At the TASK level, boron interstitial close to the amorphous SiO2/amorphous InGaZnO4 interface (0.6 Å into the amorphous SiO2 from interface 2, bonded to 3 O at charge +3, bonded to 3 O at charge +1) (remark: one site in one model; one charge is only metastable; includes a wider rearrangement of the stack; the defect moves or rebonds away from this site; not converged with the cell's size; an unsure charge correction; the same calculation in HSE06 missed its lab check) shows a +3/+2 trap level above the valence band edge of amorphous InGaZnO4 of 4.05 eV and a +3/+1 trap level above the valence band edge of amorphous InGaZnO4 of 2.61 eV.